First-principles data

When hexagonal VFeSb in P6_3/mmc, hexagonal is calculated with r2SCAN meta-GGA (remark: doubtful), the magnetization M is 0.79 μB per atom.
When trigonal VMoSSe3 in P3m1, trigonal is calculated with HSE06+D3(BJ), the magnetization M is 0.17 μB per atom.